Calculated properties

| compound | case | functional | remark | result |
|---|---|---|---|---|
| the aqueous cleavage of the Si-N bond of Si(OSi(OH)3)(OH)2-NHSiH3 (a cluster model of nitride with silica on it) by F⁻ | 3 further explicit waters, etchant at 1 mol/L, associative path | LC-ωPBE-D3(BJ)/SMD//B3LYP-D4 | this method missed its lab check | Gibbs energy of the reactant complex relative to the separated reactants (25 °C) 5.7 kJ/mol; Gibbs energy of the first transition state relative to the separated reactants (Si-F forms, 25 °C) 38.1 kJ/mol; Gibbs energy of the first intermediate relative to the separated reactants (adduct, 25 °C) 26.5 kJ/mol; Gibbs energy of the second transition state relative to the separated reactants (2 H transfers, 25 °C) 60.6 kJ/mol; Gibbs energy of the second intermediate relative to the separated reactants (adduct, 25 °C) 31.8 kJ/mol; Gibbs energy of the third transition state relative to the separated reactants (Si-N breaks, 25 °C) 45.1 kJ/mol |
| regular Zn–O bond near the interface between amorphous InGaZnO₄ and amorphous HfO₂ on top of it | 0.4 Å into the amorphous HfO2 from interface 1, total charge 0, reaction: Zn-O + H2O → Zn-OH + H-O | r²SCAN | one path at one site in one model; not checked against measurements | forward barrier 1.38 eV; reverse barrier 1.52 eV; reaction energy (final less initial state) -0.15 eV |
| amorphous Al₂O₃ with 7.2×10¹⁴ OH/cm² | reaction [C2H3O2]* + Mo(cht)(CO)3 → [C2H3O2]Mo(cht)(CO)2* + CO (Mo(cht)(CO)3 = tricarbonyl(cycloheptatriene)molybdenum) at a full inhibitor layer of acetic acid (bound by AcOH + OH* → C2H3O2* + H2O; 5.4 per nm²), 1.11 nm² cell | r²SCAN+rVV10 | an unconfirmed saddle; one patch of a glass that a learned potential made; the reference layer relaxed to a lower form; the slab has a lower form | Bader charge of the reacting O atom at the transition state -1.26 e; Bader charge of the reacting Mo atom at the transition state 1.46 e; Bader charge of the reacting C atom at the transition state 1.06 e |
| low-density amorphous structure of InGaZnO₄ at 5.53 grams per cubic centimetre | Ga atom (bonded to 4 O; 3.79 Å from the defect) at an O vacancy (charge 0; the missing O was bonded to 1 Ga and 3 Zn; nearest metals Zn at 1.7 Å, Ga at 1.8 Å, Zn at 2.2 Å, Zn at 3.3 Å and Zn at 3.5 Å) | r²SCAN | such values missed their lab check; a learned potential made the glass | quadrupole coupling C_Q of ⁷¹Ga 12.1 MHz; field-gradient asymmetry η 0.72 |
| β-ZrF₄(1̄11) surface | reaction Zr* + NH3(g) → Zr(NH3)* at a top Zr atom (originally bonded to 6 F), 1.80 nm² cell | ωB97M-V//r²SCAN+rVV10 | not checked against measurements; a state may be metastable | reaction energy of the ligand's uptake -1.22 eV |
| amorphous In-Ga mixed oxide with a molar In-to-Ga ratio of 2:1 | Ga atom (bonded to 4 O; to 5 O without the defect; 2.36 Å from the defect) at an O vacancy (charge +2; the missing O was bonded to 1 In and 2 Ga; nearest metals Ga at 2.3 Å, Ga at 2.4 Å, In at 2.4 Å, Ga at 3.1 Å and Ga at 3.1 Å) | r²SCAN | not checked against measurements; a learned potential made the glass; the structure isn't a minimum in HSE06; includes a lasting rearrangement of the glass; without the cell's charged background, about 0.2 eV higher per unit of positive charge; with the core hole its sign may differ | initial-state Ga 1s binding-energy shift (relative to its element's mean in the defect-free film) 0.48 eV; initial-state Ga 1s binding-energy shift (relative to the same atom without the defect) 0.49 eV |
| wurtzite Al₀.₈₃Sc₀.₁₇N doped with 2.08% Gd on the cation sites | stress-free, one quasi-random Al39Sc8GdN48 cell | r²SCAN | not checked against measurements | lattice constant a 3.196 Å; lattice constant c 5.037 Å |
| outward diffusion of O at the Al/Ir-terminated IrAl(110) surface | the most weakly bound atom of an adsorbed layer of 9.8 O atoms/nm² (5 per cell), with the others left on the surface, from its most stable site up to 2.15 Å deep to that on the surface | r²SCAN+rVV10 + harmonic transition-state theory on rescaled rev-vdW-DF2 geometries and vibrations | not checked against measurements; the saddle leads to a state with another adatom moved | log10 of the rate constant in s⁻¹ (200 °C) 9.3; log10 of the rate constant in s⁻¹ (300 °C) 9.9; log10 of the rate constant in s⁻¹ (400 °C) 10.4 |